DFT results

- rubidium lithium magnesium selenide RbLiMgSe2 (space group No. 119): LDA V/N 24.2 Å³ per atom
- gold indium gallium telluride Au2InGaTe4 (space group No. 121): MACE-MPA-0 (machine-learned potential) bulk modulus B 43 GPa
- SnPtS2Se2 (space group P-3m1), -2% biaxial strain in the (0001) plane: r2SCAN+D3(BJ) out-of-plane strain normal to (0001) 2.750 %
- cadmium mercury zinc sulfide CdHg3ZnS5 (space group No. 160), 2 GPa: r2SCAN50 computed minimum direct band gap 3.400 eV
- B5Bi2As2Sb (space group R3m): LDA V/N 16.6 Å³ per atom
- cesium magnesium iodide Cs2MgI4 (space group No. 139): GGA-PBEsol formation energy from the elements -1.52 eV atom⁻¹
- Mg3PBr3 (space group No. 6): GGA-PBEsol V/N 29.4 Å³ per atom
- Mg-Rh compound MgRh5 (space group No. 189), +2% (0001) biaxial strain, out-of-plane dimension fixed: GGA-PBEsol mean density of states in a window of roughly ±0.2 eV centred on EF 1.311 states/eV per atom, ΔE vs. the undeformed cell 16.42 meV atom⁻¹, ⟨σ∥⟩ (tension positive) 8.781 GPa